Computed values

Sn2S3Se, sheet / HSE (remark: doubtful: the cells may differ in a second way, such as a distortion that only some of them made, so their differences needn't come from the stated change) / ionisation energy 7.04 eV
ordered W₀.₅Mo₀.₅O₃, free-standing 2D crystal / GGA-PBEsol (remark: doubtful) / ionisation energy 8.13 eV
ordered GeS₀.₅Se₀.₅, free-standing 2D crystal / DFT-LDA / ionisation energy 4.52 eV
GaTe, free-standing 2D crystal / GGA-PBEsol / ionisation energy 5.34 eV